First-principles data

According to DD-r²SCAN, N on O's site in HfO2 (Pca21) (on the O site with 4 Hf neighbours at a mean 2.18 Å, net spin 1 μB at charge 0 and 0 μB at charge -1, in a metastable form at charge 0) (remark: such values missed their lab check) has a vertical transition energy for radiative electron capture, initial charge state 0 of 3.47 eV, an optical ionization energy (vertical) for electron detrapping from charge -1 of 6.03 eV, a vertical emission energy for recombination of a valence band hole with the defect in charge state -1 of 0.85 eV and an E_abs for hole photoemission to the valence band from q = 0 (vertical) of 3.41 eV.